Ba₄SbAsBr₂ (space group P2/m) by r²SCAN+rVV10 => volume 39.9 A^3/atom
Ba₂SiPo₂S₂ (space group P2₁/m) by r²SCAN+rVV10 => volume 32.4 A^3/atom
AlLa₂Si₂ (space group Pbam) by r²SCAN => volume 24.2 A^3/atom
Ba3In6Sn5 (space group Pmmn) by r²SCAN => volume 31.8 A^3/atom
GaAu₆ (space group R3̄) by r²SCAN => volume 17.4 A^3/atom
barium aluminum niobate (space group Fm3̄m) by r²SCAN => volume 12.7 A^3/atom
UNaSiO₅ (space group C2/c) by r²SCAN+U => volume 14.1 A^3/atom
CuPdBr4 (space group C2/m) by r²SCAN+U+rVV10 => volume 26.4 A^3/atom